We ran DD-PBE0 on HSE06 geometries on an interstitial Ru atom (Ru_i) in alpha-aluminum oxide (space group R-3c) (charge -1, spin 1/2, about C1 symmetry, nucleus: O with 3 Al at 1.83 to 1.93 Å and 1 Ru at 2.25 Å, 2.25 Å from the atom with the most spin) (remark: this charge is never the stable one) and found that its isotropic ¹⁷O hyperfine constant A_iso is -58.9 MHz, its ¹⁷O anisotropic hfi parameter (A∥ − a)/2 is -13.0 MHz, its quadrupolar coupling constant χ of oxygen-17 is 1.88 MHz and its local spin population from Voronoi analysis is 0.073 electrons. We ran r2SCAN on HSE06 geometries on a Sc–H defect pair (Sc_Hf–H_i) in monoclinic hafnia (space group P2_1/c) (charge +1, spin 1/2, about C1 symmetry, nucleus: O with 3 Hf at 2.02 to 2.21 Å, 2.74 Å from the atom with the most spin) (remark: in a test radical the isotropic part was over 25% off the all-electron value) and found that its isotropic ¹⁷O hyperfine constant A_iso is -12.8 MHz and its ¹⁷O anisotropic hfi parameter (A∥ − a)/2 is -12.0 MHz.